DFT-LDA predicts that a neutral C interstitial in Ti4C3 (space group C2/m) (under +3% of biaxial strain in the (10-10) plane, 28-atom cell) has a N(E) within ~0.4 eV of E_F of 0.505 states/eV per atom. optB86b-vdW gives CoCu (space group P-6m2) a N(E) within ~0.4 eV of E_F of 1.040 states/eV per atom, a spin polarization around the Fermi energy of -60.56 % and a maximum local spin moment of 1.418 μ_B.